MoSi2-type PdTi₂, Al substituting for Ti, 1/18 substitution | r2SCAN | electronic DOS in a window of about ±0.4 eV centered on the Fermi energy: 0.732 states/eV per atom
MoW₂ZrSe₅S₃ in Pm, no. 6 | LDA (remark: doubtful: it includes the strain energy of another functional's geometry) | formation energy: -0.84 eV per atom
AgBC4N4 in P-43m, Zn substituting for N, 1 in 16 | LDA (remark: doubtful: it includes the strain energy of another functional's geometry) | substitution energy: 5.67 eV
Mo2VSe6 in Cm, sheet, 2 layers | LDA | electronic DOS in a window of about ±0.2 eV centered on the Fermi energy: 0.381 states/eV per atom | spin polarization around the Fermi energy: -15.34 % | maximum local spin moment: 0.686 Bohr magnetons
Cu₂TiSb in P4/mmm, no. 123, neutral Ti vacancy defect, 32-atom supercell, elemental reference states | PBEsol | E_f: 1.50 eV
GeTe₂ in I4̄2d, no. 122, (1 1 0) slab, 10.3-Å-thick slab | HSE06 | conduction band minimum below the vacuum level: 4.60 eV
Sc3MnAl3Si2 in P-62m, (10-10) surface, 11.4 Å film | r2SCAN (remark: not the ground state) | E_surf: 1.55 J/m^2
CuKS in Pnma, no. 62, (0 0 1) slab, 15.5-Å-thick slab | HSE06 | mean nearest-neighbour distance: 2.466 Å | film thickness t from the outermost nuclear positions: 14.55 Å | minimum atomic pair distance r_min: 2.126 Å
CuBaSi in P2₁3, no. 198, Sr substituting for Ba, 1/8 substitution | SevenNet-l3i5 (machine-learned potential) | substitution energy: -0.04 eV
BaPtGa in P213, (001) surface, 6.8 Å film | AM05 (remark: doubtful) | workfunction: 2.26 eV
In₃Hg₂Ag₃Te₄Se₄ in P2, no. 3 | r2SCAN | atomic volume: 31.3 Å³/atom
PtZrSi₂ in Cmcm, no. 63, (0 0 1) slab, 3.9-Å-thick slab | MACE-MPA-0 (machine-learned potential) | E_surf: 1.43 J/m^2
NiCo₃ in P6₃/mmc, no. 194 | r2SCAN | electronic DOS in a window of about ±0.2 eV centered on the Fermi energy: 0.548 states/eV per atom | spin polarization around the Fermi energy: -55.97 % | maximum local spin moment: 1.851 Bohr magnetons
NbTa₄Hf₃C₈ in P2/m, no. 10, Bi substituting for Ta (site 1 of 3), 1/8 substitution | r²SCAN+SOC (remark: doubtful: it includes the strain energy of another functional's geometry) | substitution energy: 8.28 eV
Hf3ZrC4 in Pm-3m, neutral Hf vacancy, 32-atom cell, from the pure elements | PET-MAD-S 1.6 (machine-learned potential) (remark: doubtful: the cell's symmetry or starting geometry may have kept it from a lower structure) | E_f: 9.16 eV
NiPt₂Si₄ in R3̄m, no. 166 | PET-OMat-S (machine-learned potential) | formation energy: -0.47 eV per atom
LaHO₂ in P2₁/m, no. 11 | MACE-MPA-0+D3(BJ) (machine-learned potential) | atomic volume: 13.4 Å³/atom
Zn₃CdMgTe₅ in Imm2, no. 44, (0 1 0) slab, 8.8-Å-thick slab | TM | calculated E_g (direct): 1.979 eV
Ti5In in P-62m, (10-10) surface, 13.1 Å film | r2SCAN | E_surf: 2.23 J/m^2
Ga₂Sc₆N in Fm3̄m, no. 225, Cd substituting for Ga, 1/8 substitution | PBEsol | substitution energy: 0.64 eV
RuWO5 in Amm2, under -0.75% of biaxial strain in the (100) plane (on the ordered crystal's own axes) | LDA | electronic DOS in a window of about ±0.4 eV centered on the Fermi energy: 0.262 states/eV per atom
PbSn₃Au₂Sr₃ in Cm, no. 8 | PBEsol | bulk elastic modulus: 47 GPa
Ru₂B₃ in P6₃/mmc, no. 194, Au substituting for Ru, 1/16 substitution | HISS+SOC | electronic DOS in a window of about ±0.4 eV centered on the Fermi energy: 0.150 states/eV per atom
AlFe₂Ta in P4/mmm, no. 123, Si substituting for Al, 1/8 substitution | r2SCAN | a: 4.101 Å | length of lattice vector c: 2.998 Å | mean distance between the dopant and its 8 nearest neighbours: 2.503 Å | ΔV/V (per-atom volumes): -0.579 %
Rh₆BSn₄ in P6₃/mmc, no. 194 | r2SCAN | electronic DOS in a window of about ±0.4 eV centered on the Fermi energy: 0.255 states/eV per atom
SnPdU in P6₃/mmc, no. 194, (101̄0) slab, 12.8-Å-thick slab | PBEsol | electronic DOS in a window of about ±0.2 eV centered on the Fermi energy: 1.548 states/eV per atom | spin polarization around the Fermi energy: 60.69 % | maximum local spin moment: 2.205 Bohr magnetons
ordered Zr₀.₅Ti₀.₅Se₂ in P2/m, no. 10, Er substituting for Zr, 1/4 substitution | r²SCAN+D3(BJ) | electronic DOS in a window of about ±0.4 eV centered on the Fermi energy: 0.210 states/eV per atom | spin polarization around the Fermi energy: 0.56 % | total magnetic moment per cell: 2.932 Bohr magnetons | maximum local spin moment: 2.900 Bohr magnetons
NbMg₅O₆ in C2/m, no. 12 | SevenNet-0 (machine-learned potential) | atomic volume: 10.2 Å³/atom
InZn₁₅ in P6̄m2, no. 187, Au substituting for Zn (site 3 of 5), 1/45 substitution | PBEsol | electronic DOS in a window of about ±0.4 eV centered on the Fermi energy: 0.218 states/eV per atom
ordered Ge₀.₈₁₂₅Si₀.₁₈₇₅ in Cm, no. 8 | PBEsol | a: 6.892 Å | lattice constant b: 3.979 Å | length of lattice vector c: 26.02 Å
AlInGa6Te6Se2 in Cm | PBEsol+D3 | hole effective mass m_h* harmonically averaged over directions: 0.155 m_0
La₁₂AlLu₂YO₄ in Pmm2, no. 25 | r2SCAN | average distance from Al to its 12 nearest neighbors: 3.592 Å